First-principles data

| crystal | symmetry | measured | theory | heat of formation [eV per atom] |
|---|---|---|---|---|
| Sc2BeC2 | I4/mmm | - | r2SCAN meta-GGA | -0.5 |
| NaReSiO6 | R-3 | - | r2SCAN meta-GGA | -2.2 |
| GaGeBi2 | P-3m1 | - | r2SCAN+rVV10 | 0.2 |
| Zr(CO3)2 | P21/c | - | r2SCAN+rVV10 | -2.2 |
| Zr2SnO6 | P42/mnm | - | r2SCAN+rVV10 | -3.1 |
| Ca7La2SmLuO9 | Cmmm | - | r2SCAN0 | -2.8 |
| Sc3V3CH | Cm | - | r2SCAN meta-GGA | -0.1 |
| triclinic La2W2O9 | - | formation enthalpy = -3707 kJ/mol | r2SCAN+rVV10 | -3.1 |
| Ba3ScInN4 | C2/c | - | r2SCAN+rVV10 | -0.9 |
| FeMoO3 | Pnma | - | r2SCAN+U | -1.8 |
| CSb7 | P2/m | - | r2SCAN+rVV10 | 0.1 |
| Hf(CO3)2 | P21/c | - | r2SCAN+rVV10 | -2.2 |
| Y3S5 | P21/m | - | r2SCAN+rVV10 | -2.3 |
| ErNi2Al5 | Immm | - | r2SCAN meta-GGA | -0.6 |
| Ta2NiO4Se2 | Pm | - | r2SCAN+rVV10 | -2.1 |
| Sn5Te4 | I4/m | - | r2SCAN+rVV10 | -0.1 |
| Ce2Cl5F2 | Cmmm | - | r2SCAN+U | -2.9 |
| BaSr2Mn4Cd2As4 | I4/mmm | - | r2SCAN meta-GGA | -0.8 |
| V2MoO5 | P2/c | - | r2SCAN+U | -2.3 |
| Tc4Os3Al | C2/m | - | r2SCAN meta-GGA | -0.2 |
| V5Ru2Pt3 | C2/m | - | r2SCAN meta-GGA | -0.5 |
| ZnRuF7 | Cmmm | - | r2SCAN+rVV10 | -1.9 |
| ScMoO2 | P-1 | - | r2SCAN meta-GGA | -2.7 |
| TiCu3Au2 | P-1 | - | r2SCAN meta-GGA | -0.2 |